DFT results

Q: What does HSE06 ΔSCF on r2SCAN+rVV10 geometries give for a Sn atom (bonded to 4 Cl, and to 2 O of the surface) of intact adsorbed SnCl4 on amorphous HfO2 bearing 6.7 OH groups per square nanometer (θ = 0.84 nm⁻²) (remark: its lab check passed, but had no case like this; one small patch, and a learned potential made the glass; its calibration, in a metal, may not carry over)?
A: The core-level Sn 3d5/2 binding energy (from the vacuum level of the adsorbate-free surface, calibrated to one measured line) is 492.09 eV.

Q: What does HSE06 ΔSCF on r2SCAN+rVV10 geometries give for a surface Sn atom (bonded to 5 O, and to O of the adsorbate; 2.0 Å below the adsorbate-free surface's top heavy atom) beside the adsorbed product of the step OH* + CF3COOH → O2CCF3* + H2O on hydroxylated rutile SnO2(110), with 4.7 terminal OH and 4.7 bridging OH per nm² (coverage 0.78 per nm²) (remark: its lab check passed, but had no case like this; its calibration, in a metal, may not carry over; the product may have lower forms)?
A: The core-level Sn 3d5/2 binding energy (from the vacuum level of the adsorbate-free surface, calibrated to one measured line) is 492.59 eV.